Calculated properties

formula	symmetry	system	method	remark	surface energy [J/m²]
Ac1 Al1 Ni1(11-21) slab	P-62m, no. 189	ISPIN = 1	r²SCAN	-	1.00
Ca1 Pt1 Si3(100) slab	I4mm, no. 107	-	r²SCAN	-	0.99
CaLa2PtGe2	C2/m	(100) surface	r²SCAN	-	0.62
LiTlO2	R-3m	(01-18) surface	r2SCAN+rVV10	perhaps lowered by a distortion	0.36
As2 Ba1 Rh5 Zr1(001) slab	P4/mmm, no. 123	differently terminated	GGA-PBE	-	0.79
Li1 Na3 O6 Si2(10-1) slab	P21, no. 4	-	r2SCAN+rVV10	-	0.93
Al1 Ir2 Sr2(11-1) slab	C2/c, no. 15	-	GGA-PBE	-	0.74
half-Heusler YNiSb(210) slab	-	ISPIN = 1	r²SCAN	-	1.42